Within hybrid DFT (HSE06), Li2BaCaSb2 (space group P-3m1) is found to have a theoretical energy band gap of 0.87 eV. Within DFT (r2SCAN), B2 PdCu (space group Pm-3m) (at 16 GPa) is found to have a density of states within about 0.2 eV of the Fermi energy of 0.774 states/eV per atom and a ⟨v_F⟩ of 3.652 10⁵ m/s.